Within r²SCAN, RuV2Si6 [C2] is found to have a density of 5.50 g/cm³, an energy above competing phases of 52 meV/atom and a cohesive energy of 5.30 eV/atom.

GaCoYTe5 [P4/nmm] was studied in r2SCAN+rVV10, where its volume equals 25.5 Å³ per atom.

Within r²SCAN, AuFeSr2S4 [Pmm2] is found to have a largest atomic moment of 3.51 μB, a magnetisation of 0.00 T and a lead of parallel spins over the best other order of -271 meV per magnetic atom.

Au3LaS3 [Fddd] was studied in r2SCAN+rVV10, where its magnetic moment equals 0.00 μB per atom.

Y3Gd2CaKO5Cl6 [Cm] was studied in HSE06, where its calculated band gap equals 1.11 eV.

ZnTiN2 [R-3m] was studied in the relaxation of a second structure type (r2SCAN), where its calculated change of the functional's gap to the chalcopyrite form equals 1.18 eV and its change of volume to the chalcopyrite form equals 22.0 %.

Within r2SCAN+rVV10, NbZrAg3S5 [P1] is found to have a magnetic moment of 0.00 μB per atom.

Within r²SCAN, Mn2ZnCs2TeF6 [C2221] is found to have a density of 5.13 g/cm³, an energy above competing phases of 116 meV/atom and a cohesive energy of 3.87 eV/atom.

Cr2NbO6 [Pc] was studied in r2SCAN+U, where its formation energy equals -2.52 eV per atom.

CsK2Sb [Fm-3m] was studied in r²SCAN, where its bulk modulus equals 15 GPa.

PtNi3Ta4B4 [Pm] was studied in r²SCAN, where its shear modulus equals 174 GPa and its Young's modulus equals 435 GPa.

alarsite (aluminum arsenate) was studied in r²SCAN, where its shear modulus equals 27 GPa and its Young's modulus equals 65 GPa.

Within r2SCAN+U, AlInNi2O5 [P-1] (remark: the magnetic order is undecided) is found to have a magnetisation of 0.24 T.

Within r²SCAN, GaMn3Nb2 [P63/mmc] is found to have a volume of 14.7 Å³ per atom.

ZnWN2 [P63/mmc] was studied in a learned potential, on a structure that the potential relaxed and DFT didn't, where its volume by a learned potential, on a structure that it relaxed and DFT didn't equals 9.79 Å³ per atom, its formation energy by a learned potential, on a structure that it relaxed and DFT didn't equals -0.345 eV per atom and its energy above rivals by a learned potential, on a structure that it relaxed and DFT didn't equals -27 meV per atom.

Within rev-vdW-DF2, SnTiSe3 [Pnma] is found to have a magnetic moment of 0.00 μB per atom.

CaTe [P63/mmc] was studied in r²SCAN, where its calculated least direct gap equals 2.38 eV.

W2TiCoS6 [P63] was studied in r2SCAN+rVV10, where its density equals 6.78 g/cm³, its energy above competing phases equals 58 meV/atom, its cohesive energy equals 5.49 eV/atom and its states at Fermi level equals 0.08 per eV per atom.

Within r²SCAN, Sn2BeN2 [P212121] is found to have a density of 5.85 g/cm³, an energy above competing phases of 116 meV/atom, a cohesive energy of 4.27 eV/atom and a states at Fermi level of 0.02 per eV per atom.

Within r2SCAN+rVV10, arsenic telluride [P21/c] (NM calculation) is found to have a calculated band gap of 0.75 eV. In the lab, As2Te3 (P21/c) shows a band gap of 1.0 eV.

Within r2SCAN+rVV10, the Bi2Rh(100) surface [P-1] is found to have a surface energy of 0.29 J/m².

LaCmAu2 [P63/mmc] was studied in r²SCAN, where its volume equals 28.9 Å³ per atom.

Within r2SCAN+rVV10, NiMg3Sb [R3m] (remark: the magnetic order is undecided) is found to have a magnetic moment of 0.03 μB per atom.

SnRbSb [P63mc] was studied in QSGW with the vertex, where its band gap by QSGW with the vertex equals 0.80 eV and its least direct gap by QSGW with the vertex equals 0.85 eV.

K2ZnSi [Cmcm] was studied in HSE06, where its calculated band gap equals 0.77 eV.

IrInO [P4/nmm] was studied in r²SCAN, where its volume equals 15.5 Å³ per atom.

Within r²SCAN, Fe3MnB5 [Cmcm] is found to have a formation energy of -0.26 eV per atom.

Within r²SCAN, the (201) surface of NaGaH4 [Cmcm] is found to have a surface energy of 0.16 J/m².

Cr8Cd3GeS16 [P-4m2] was studied in r²SCAN, where its largest atomic moment equals 2.82 μB, its magnetisation equals 0.51 T and its lead of parallel spins over the best other order equals 13 meV per magnetic atom.

Zr2SnS6 [P-3m1] was studied in r2SCAN+rVV10, where its magnetic moment equals 0.00 μB per atom.

Zr2Nb4Mn12Ga9C9 [C2/m] was studied in r²SCAN, where its bulk modulus equals 135 GPa.

CrFeLi2O4 [I-4m2] was studied in r2SCAN+U, where its magnetic moment equals 0.00 μB per atom.